Computed values

| Compound | Symmetry | System | Functional | Remark | Phonon frequency f_50 at 50% of the accumulated κph [THz] | Mean free path below which phonons carry 50% of the heat [nm] |
|---|---|---|---|---|---|---|
| diamond (C) | - | substitutional silver (Ag(C)), neutral charge state, spin moment 3 μB, defect density 1×10²⁰ cm⁻³, within the RTA at 300 K | r2SCAN + T-matrix and Boltzmann transport | this method missed its lab check; leaves out scattering by the defect's spin or reorientation | 12 | 170 |
| 4H-SiC | P63mc | Nb on C's site, 4H polytype, quasi-cubic (k) C site, charge +1, Nb relaxed off the site, no free-carrier scattering, 1e20 defects/cm³, 300 K, relaxation-time approximation | r2SCAN + T-matrix and Boltzmann transport | this method missed its lab check on dopants that give free carriers; the defect's scattering is probably a little low | 2.1 | 2400 |
| zinc-blende GaAs | - | substitutional lanthanum impurity at the gallium site (La(Ga)), neutral, La relaxed off-center, defect concentration 1 × 10²⁰ cm⁻³, 300 K, RTA | PBEsol (partly with r2SCAN force constants) + T-matrix and Boltzmann transport | the same calculation in r2SCAN missed its lab check; from a small supercell, whose images affect the defect strongly | 1.0 | 170 |
| monoclinic HfO2 | P21/c | Sn on Hf's site, neutral, 1e20 defects/cm³, 300 K, relaxation-time approximation | r2SCAN + T-matrix and Boltzmann transport | this method missed its lab check; the host's anharmonic force constants fit less well than usual | 2.3 | 39 |